DFT results

Within GGA-PBE, the (010) surface of Ga2GeSiO7 [Cm] (12.4 Å film) (remark: doubtful: it includes the strain energy of another functional's geometry) is found to have an E_surf of 0.96 J/m^2.